## metathesis reaction TiHF3 + AlH3 → TiH2F2 + AlH2F in the gas phase
collision-limit rate theory on PW6B95-D3(BJ)//ωB97X-D3(BJ) results
remark: not checked against measurements; no saddle was found, and the real rate may be far lower; one step's saddle wasn't found in DFT
upper limit to log₁₀ k at 100 °C (high-pressure limit, k in cm³ molecule⁻¹ s⁻¹): -12.6
upper limit to log₁₀ k at 200 °C (high-pressure limit, k in cm³ molecule⁻¹ s⁻¹): -11.7
upper limit to log₁₀ k at 300 °C (high-pressure limit, k in cm³ molecule⁻¹ s⁻¹): -11.1
upper limit to log₁₀ k at 400 °C (high-pressure limit, k in cm³ molecule⁻¹ s⁻¹): -10.6

## the gas-phase insertion AlH(CH3)2 + GeH2 → AlH(GeH2CH3)(CH3)
collision theory for hard spheres 5 Å across results
remark: not checked against measurements; no saddle was found, and the real rate may be far lower; may be far slower at low pressure
upper limit to log₁₀ k at 100 °C (high-pressure limit, k in cm³ molecule⁻¹ s⁻¹): -9.4
upper limit to log₁₀ k at 200 °C (high-pressure limit, k in cm³ molecule⁻¹ s⁻¹): -9.4
upper limit to log₁₀ k at 300 °C (high-pressure limit, k in cm³ molecule⁻¹ s⁻¹): -9.3
upper limit to log₁₀ k at 400 °C (high-pressure limit, k in cm³ molecule⁻¹ s⁻¹): -9.3

## metathesis reaction Hf(CH3)3I + Al(CH3)3 → Hf(CH3)4 + Al(CH3)2I in the gas phase
collision-limit rate theory on PBE0-D3(BJ)//ωB97X-D3(BJ) results
remark: not checked against measurements; no saddle was found, and the real rate may be far lower
upper limit to log₁₀ k at 100 °C (high-pressure limit, k in cm³ molecule⁻¹ s⁻¹): -14.7
upper limit to log₁₀ k at 200 °C (high-pressure limit, k in cm³ molecule⁻¹ s⁻¹): -13.5
upper limit to log₁₀ k at 300 °C (high-pressure limit, k in cm³ molecule⁻¹ s⁻¹): -12.7
upper limit to log₁₀ k at 400 °C (high-pressure limit, k in cm³ molecule⁻¹ s⁻¹): -12.1

## gas-phase oxidative addition Ru(CH3)Cp(CO) + HBr → RuH(CH3)CpBr(CO)
collision theory for hard spheres 5 Å across results
remark: not checked against measurements; no saddle was found, and the real rate may be far lower; may be far slower at low pressure
upper limit to log₁₀ k at 100 °C (high-pressure limit, k in cm³ molecule⁻¹ s⁻¹): -9.5
upper limit to log₁₀ k at 200 °C (high-pressure limit, k in cm³ molecule⁻¹ s⁻¹): -9.5
upper limit to log₁₀ k at 300 °C (high-pressure limit, k in cm³ molecule⁻¹ s⁻¹): -9.4
upper limit to log₁₀ k at 400 °C (high-pressure limit, k in cm³ molecule⁻¹ s⁻¹): -9.4

## metathesis reaction ZrHF3 + BH3 → ZrH2F2 + BH2F in the gas phase
collision-limit rate theory on CCSD(T)//ωB97X-D3(BJ) results
remark: not checked against measurements; no saddle was found, and the real rate may be far lower; the pair may be trapped as a complex
upper limit to log₁₀ k at 100 °C (high-pressure limit, k in cm³ molecule⁻¹ s⁻¹): -20.7
upper limit to log₁₀ k at 200 °C (high-pressure limit, k in cm³ molecule⁻¹ s⁻¹): -18.1
upper limit to log₁₀ k at 300 °C (high-pressure limit, k in cm³ molecule⁻¹ s⁻¹): -16.4
upper limit to log₁₀ k at 400 °C (high-pressure limit, k in cm³ molecule⁻¹ s⁻¹): -15.2

## gas-phase ligand exchange MoHCp(CO)3 + Al(CH3)3 → MoH(CH3)(CO)3 + Al(CH3)2Cp
collision-limit rate theory on PW6B95-D3(BJ)//ωB97X-D3(BJ) results
remark: not checked against measurements; no saddle was found, and the real rate may be far lower
upper limit to log₁₀ k at 100 °C (high-pressure limit, k in cm³ molecule⁻¹ s⁻¹): -42.6
upper limit to log₁₀ k at 200 °C (high-pressure limit, k in cm³ molecule⁻¹ s⁻¹): -35.2
upper limit to log₁₀ k at 300 °C (high-pressure limit, k in cm³ molecule⁻¹ s⁻¹): -30.4
upper limit to log₁₀ k at 400 °C (high-pressure limit, k in cm³ molecule⁻¹ s⁻¹): -26.9

## metathesis reaction HfH2F2 + AlH3 → HfH3F + AlH2F in the gas phase
collision-limit rate theory on PW6B95-D3(BJ)//ωB97X-D3(BJ) results
remark: not checked against measurements; no saddle was found, and the real rate may be far lower; the pair may be trapped as a complex
upper limit to log₁₀ k at 100 °C (high-pressure limit, k in cm³ molecule⁻¹ s⁻¹): -16.8
upper limit to log₁₀ k at 200 °C (high-pressure limit, k in cm³ molecule⁻¹ s⁻¹): -15.1
upper limit to log₁₀ k at 300 °C (high-pressure limit, k in cm³ molecule⁻¹ s⁻¹): -14.0
upper limit to log₁₀ k at 400 °C (high-pressure limit, k in cm³ molecule⁻¹ s⁻¹): -13.2

## gas-phase protolysis Cu(hfac)(vtms) + H2O2 → Cu(vtms)(OOH) + Hhfac, Hhfac: hexafluoroacetylacetone (enol), hfac: hexafluoroacetylacetonate, vtms: vinyltrimethylsilane, SiC5H12
collision-limit rate theory on r²SCAN-D4//ωB97X-D3(BJ) results
remark: the same calculation in ωB97M-V missed its lab check on rates; no saddle was found, and the real rate may be far lower
upper limit to log₁₀ k at 100 °C (high-pressure limit, k in cm³ molecule⁻¹ s⁻¹): -24.8
upper limit to log₁₀ k at 200 °C (high-pressure limit, k in cm³ molecule⁻¹ s⁻¹): -21.1
upper limit to log₁₀ k at 300 °C (high-pressure limit, k in cm³ molecule⁻¹ s⁻¹): -18.7
upper limit to log₁₀ k at 400 °C (high-pressure limit, k in cm³ molecule⁻¹ s⁻¹): -17.0

## the gas-phase protolysis Sb(N(CH3)2)3 + HCl → Sb(N(CH3)2)2Cl + HN(CH3)2
collision theory for hard spheres 5 Å across results
remark: not checked against measurements; no saddle was found, and the real rate may be far lower
upper limit to log₁₀ k at 100 °C (high-pressure limit, k in cm³ molecule⁻¹ s⁻¹): -9.4
upper limit to log₁₀ k at 200 °C (high-pressure limit, k in cm³ molecule⁻¹ s⁻¹): -9.4
upper limit to log₁₀ k at 300 °C (high-pressure limit, k in cm³ molecule⁻¹ s⁻¹): -9.3
upper limit to log₁₀ k at 400 °C (high-pressure limit, k in cm³ molecule⁻¹ s⁻¹): -9.3

## the gas-phase ligand exchange HfH3I + AlH3 → HfH4 + AlH2I
collision-limit rate theory on PW6B95-D3(BJ)//ωB97X-D3(BJ) results
remark: not checked against measurements; no saddle was found, and the real rate may be far lower; the pair may be trapped as a complex
upper limit to log₁₀ k at 100 °C (high-pressure limit, k in cm³ molecule⁻¹ s⁻¹): -17.2
upper limit to log₁₀ k at 200 °C (high-pressure limit, k in cm³ molecule⁻¹ s⁻¹): -15.6
upper limit to log₁₀ k at 300 °C (high-pressure limit, k in cm³ molecule⁻¹ s⁻¹): -14.5
upper limit to log₁₀ k at 400 °C (high-pressure limit, k in cm³ molecule⁻¹ s⁻¹): -13.7

## gas-phase protolysis Sc(Me-amd)Cp2 + HCOOH → Sc(HCOO)Cp2 + HMe-amd, HMe-amd: N,N'-dimethylacetamidine, Me-amd: N,N'-dimethylacetamidinate
collision theory for hard spheres 5 Å across results
remark: not checked against measurements; no saddle was found, and the real rate may be far lower
upper limit to log₁₀ k at 100 °C (high-pressure limit, k in cm³ molecule⁻¹ s⁻¹): -9.5
upper limit to log₁₀ k at 200 °C (high-pressure limit, k in cm³ molecule⁻¹ s⁻¹): -9.4
upper limit to log₁₀ k at 300 °C (high-pressure limit, k in cm³ molecule⁻¹ s⁻¹): -9.4
upper limit to log₁₀ k at 400 °C (high-pressure limit, k in cm³ molecule⁻¹ s⁻¹): -9.3

## metathesis reaction ZrH2Cl2 + BH3 → ZrH3Cl + BH2Cl in the gas phase
collision-limit rate theory on CCSD(T)//ωB97X-D3(BJ) results
remark: not checked against measurements; no saddle was found, and the real rate may be far lower; the pair may be trapped as a complex
upper limit to log₁₀ k at 100 °C (high-pressure limit, k in cm³ molecule⁻¹ s⁻¹): -26.6
upper limit to log₁₀ k at 200 °C (high-pressure limit, k in cm³ molecule⁻¹ s⁻¹): -22.8
upper limit to log₁₀ k at 300 °C (high-pressure limit, k in cm³ molecule⁻¹ s⁻¹): -20.3
upper limit to log₁₀ k at 400 °C (high-pressure limit, k in cm³ molecule⁻¹ s⁻¹): -18.6